harmonic transition-state theory on RPBE//rev-vdW-DF2 gives the reaction Ir(C2H4)2(acac)* → Ir(C2H4)(acac)* + C2H4* on Ir(111) precovered with 2.5 acac per nm² (1.61 nm² cell, acac: acetylacetonate) (remark: the barrier may be far too high, as the path may not begin at the reactant's lowest pose; may be too fast, as any rise to the separated fragments isn't counted; the reactant is unbound in this method, so this means little) a log10 of the forward rate constant in s⁻¹ (200 °C) of -37.0, a log10 of the forward rate constant in s⁻¹ (300 °C) of -28.7 and a log10 of the forward rate constant in s⁻¹ (400 °C) of -22.9.